Computed values

r2SCAN meta-GGA gives Pd on Al's site in InAl3P4 (P-43m) (an ordered alloy) (remark: this charge state isn't settled) a closest palladium–phosphorus distance, charge state -1 of 2.39 angstrom and a palladium displacement from the lattice site in the -1 charge state of 0.04 angstrom.